We ran r²SCAN+U on FeF₃ (iron fluoride) (No. 190) and found that its in-plane strain for the best match to the Ni(111) substrate without symmetry breaking is 4.3 %, its minimum coincidence cell area A_min on Ni(111) (misfit ≤ 2%) is 131 Å² and its lattice mismatch strain with Ni(111) at the best simple match is 4.3 %.
We ran r²SCAN+U on layered CrLiO₂ (No. 166) and found that its in-plane strain for the best match to the Ni(111) substrate without symmetry breaking is 2.1 %, its minimum coincidence cell area A_min on Ni(111) (misfit ≤ 2%) is 68 Å², its lattice mismatch strain with Ni(111) for the best simple match that retains symmetry is 15.2 % and its lattice mismatch strain with Ni(111) at the best simple match is 15.2 %.